DFT results

amorphous Ga-Zn oxide (Ga:Zn = 1:5), 60 Zn atoms, defect-free, quenched sample 3 | r²SCAN (remark: not checked against measurements; a learned potential made the glass) | mean initial-state ΔE$_{B}$(Zn 1s) for the 47 sites with Zn–O coordination number 4 (zero at the mean of all Zn sites): -0.02 eV | mean initial-state ΔE$_{B}$(Zn 1s) for the 11 sites with Zn–O coordination number 5 (zero at the mean of all Zn sites): -0.09 eV
non-crystalline Ga-Zn oxide of metal composition Ga:Zn = 1:1, 36 Zn atoms, defect-free, quenched sample 3 | r²SCAN (remark: not checked against measurements; a learned potential made the glass) | mean initial-state ΔE$_{B}$(Zn 1s) for the 31 sites with Zn–O coordination number 4 (zero at the mean of all Zn sites): -0.04 eV | mean initial-state ΔE$_{B}$(Zn 1s) for the 3 sites with Zn–O coordination number 5 (zero at the mean of all Zn sites): 0.02 eV